a-SiO2 with 4.1 OH/nm², etch step (*O)3Si(OH) + SF4(g) → (*O)3SiF + SF3(OH)(g) (SF4 replacing OH), Si site with initial Si–O bond lengths of 1.59, 1.61, 1.64 and 1.65 Å, cell area 1.45 nm² by ωB97M-V//r2SCAN+rVV10 with a CCSD(T) cluster correction (remark: not checked against measurements; one patch of a glass that a learned potential made; one site of one small amorphous model; the surface is metastable, as it has a lower form) → binding energy of the reactant on the surface before reaction (negative if bound) -0.44 eV, ΔE (separated reactants → separated products) -0.44 eV, reaction energy to the adsorbed products, referenced to the separated reactants, excluding desorption -0.65 eV
hydroxylated monoclinic HfO2(-111), with 2.3 terminal OH and 2.3 bridging OH per nm², etch step HBr(g) → Br (on 1 Hf) + H (on 1 O) (HBr splitting its H-Br bond, starting over Hf and O), 1.31 nm² cell by RPBE//r2SCAN+rVV10 (remark: not checked against measurements) → binding energy of the reactant on the surface before reaction (negative if bound) 0.04 eV, ΔE from the separated reactants to the product -0.94 eV
β-Si3N4(0001) with surface group densities of 6.0 nm⁻² for NH2 and 6.0 nm⁻² for NH, etch step (*N)2(*NH)Si(OH) + HF(g) → (*N)(*NH)SiF(OH) + *NH (HF breaking the Si-N back bond (to *N)), in-plane cell area of 1.50 nm² by rev-vdW-DF2//r2SCAN+rVV10 (remark: not checked against measurements) → initial-state adsorption energy Ead (negative for binding) -0.68 eV, reaction energy ΔEr (product relative to isolated reactants) 0.18 eV, E(product) − E(separated reactants) at the best site found 0.01 eV
Si(001)-2×1 with H termination, reaction GeH3SiH3(g) + H* → SiH3* + GeH4(g) (exchange with a surface group; the two bonds swap partners) at a surface Ge atom next to Ge, simulation cell of area 2.36 nm² by RPBE//r2SCAN+rVV10 (remark: not checked against measurements) → reactant Ead (negative for exothermic adsorption) 0.39 eV, reaction energy with reactants and products at infinite separation -0.10 eV, ΔE_rxn from separated reactants to products still adsorbed on the surface 0.13 eV, desorption energy of the gaseous byproduct -0.23 eV